Computed values

Compound; Symmetry; System; Theory; Remark; Result
iridium (Ir); Fm-3m; suspended (100)-oriented film, 1.16 nm in thickness,, 6 layers of atoms, upper face decorated with ordered hydrogen adatoms (6.7 nm⁻²), J ∥ [001], T = 300 K; RPBE on rescaled r2SCAN geometries; not checked against measurements; "G_ball/W (ΔEF = -0.2 eV) 22.0 G₀/nm; G_ball/W (ΔEF = -0.1 eV) 20.6 G₀/nm; G_ball/W (ΔEF = +0.1 eV) 20.7 G₀/nm; G_ball/W (ΔEF = +0.2 eV) 21.5 G₀/nm"
amorphous In-Ga-Zn oxide (In:Ga:Zn = 1:4:1); -; "O atom (bonded to 1 In, 1 Ga and 1 Zn; 2.76 Å from the defect) at an O vacancy holding one H (charge +1; as H on metal; the missing O was bonded to 3 Ga; nearest metals Ga at 1.8 Å, Ga at 2.0 Å, Ga at 2.1 Å, Ga at 2.8 Å and Ga at 3.4 Å)"; DFT-r2SCAN; "not checked against measurements; a learned potential made the glass; without the cell's charged background, about 0.2 eV higher per unit of positive charge; with the core hole its sign may differ"; "ΔEB(O 1s, initial state) with respect to the pristine-film O average -0.51 eV; O 1s binding energy shift without final-state effects, relative to the same atom in the absence of the defect -0.05 eV"
otherwise hydrogen-terminated Si(110) surface; -; "band of the bend of SiH bonded to Ge and two Si (mixed with the bend of SiH bonded to three Si; 2 modes per cell) at the reacting site after the step Cl* + H* → HCl(g) (at two bonded surface atoms (Si-Cl and Ge-H)), supercell cross-section 1.3 nm²"; r2SCAN+rVV10; the product may have lower forms; "harmonic vibrational frequency (intensity-weighted average) 615 cm^-1; harmonic frequency with H replaced by D 455 cm^-1"
HNMe2 adsorbed on bare β-Si3N4(0001); -; 0.67 intact molecules per nm²; ωB97M-V//r2SCAN+rVV10; "not checked against measurements; the surface is metastable, as it has a lower form"; Ead (negative values indicate attraction to the surface) -3.03 eV
In-Ga-Zn oxide (amorphous, 1:2:1 metal atomic ratio); -; "O atom (of a hydroxyl; neighbours In at 2.21 Å (which has 6 O), In at 2.25 Å (5 O); H at 0.977 Å; 0.98 Å from the defect) at interstitial H (charge +1; as a hydroxyl; nearest metals Ga at 2.4 Å, In at 2.6 Å, In at 2.7 Å, In at 2.9 Å and In at 3.0 Å)"; LAK with a full core hole on r2SCAN geometries; "such values missed their lab check; a learned potential made the glass"; "O K-edge XAS onset shift vs. the same atom in the defect-free structure 1.40 eV; O K-edge XAS centroid shift vs. the same atom in the defect-free structure 1.01 eV"
SF4-adsorbed hydroxylated anatase TiO2 (001) surface, 4.7 terminal OH groups/nm²; -; coverage 0.78 per nm², reacted: split into SF2 (on O) and 2 × F (on Ti), 2 S-F bonds opened; ωB97M-V//r2SCAN+rVV10; "not checked against measurements; the real surface's reconstruction is left out; other products may be lower"; reactive adsorption energy relative to the gas-phase molecule (negative = exothermic) -2.65 eV
CO-covered W(110); -; cell cross-section 1.14 nm^2; rev-vdW-DF2; -; "average chemisorption or physisorption energy per adsorbate at 0.9 per nm², negative if bound -2.05 eV; average chemisorption or physisorption energy per adsorbate at 3.5 per nm², negative if bound -2.10 eV; average chemisorption or physisorption energy per adsorbate at 5.3 per nm², negative if bound -2.02 eV; average chemisorption or physisorption energy per adsorbate at 7.0 per nm², negative if bound -1.99 eV; average chemisorption or physisorption energy per adsorbate at 8.8 per nm², negative if bound -1.96 eV; average chemisorption or physisorption energy per adsorbate at 10.5 per nm², negative if bound -1.95 eV"
freestanding (-101)-oriented monoclinic Hf0.5Zr0.5O2 (P21/c) thin film with a thickness of 8 cation layers; -; interleaved Hf and Zr planes, each face modified by 2 replacement(s) of one O with 2 F per 35 Å² cell; r2SCAN+rVV10; not checked against measurements; "tensile surface stress along the 5.21 Å in-plane lattice vector (compression negative) -0.95 N/m; surface stress τ transverse to the 5.21 Å unit-cell edge (τ > 0 tensile) -1.03 N/m; absolute in-plane shear surface stress parallel to the 5.21 Å cell edge 0.00 N/m"
Pt2Sn3 intermetallic; P63/mmc; crystal structure from r2SCAN; DFT-PBEsol; -; "product of bulk resistivity and electron mean free path for current along a, with constant mean free path 12.1 ×10⁻¹⁶ Ω m²; c-axis ρ₀λ figure of merit in the constant-mean-free-path approximation 26.6 ×10⁻¹⁶ Ω m²; product of bulk resistivity and electron mean free path ρ0λ (constant λ, conductivity averaged over directions) 14.8 ×10⁻¹⁶ Ω m²"
aqueous cleavage of the Si-O bond of Si(CH2NH2)(OH)2-OSiH3 (a cluster model of a low-k film or a silane's monolayer) by water; -; extra explicit H2O: 3, medium: pure water, mechanism: associative; PBE0-D3(BJ)/SMD//B3LYP-D4; this method missed its lab check; "ΔG‡ at 25 °C (maximum rise in G from the reactants or any prior minimum) 53.8 kJ/mol; lg(k/s⁻¹) per bond from Eyring theory in pure H2O at 25 °C 3.4"
gas-phase EI fragmentation CrI3 + e⁻ → [CrI2]⁺ (rearrangement ion) + I + 2e⁻; -; -; CCSD(T)//ωB97X-D3(BJ); "not checked against measurements; some of this molecule's thresholds have a large triples correction; includes a large, rough spin-orbit shift"; reaction threshold energy from thermochemistry at 0 K 10.62 eV
SiO2 on Si(001) (model 2); -; Si dangling bond (backed by three Si, a centre of the Pb family) near the interface, 1.2 Å into the Si from interface 2, total charge 0, reaction: Si-H + H2O → Si-OH + H2; r2SCAN+rVV10; "one path at one site in one model; a route with other bond changes is lower; not checked against measurements"; "barrier for the forward reaction 1.80 eV; activation energy of the reverse reaction 2.12 eV"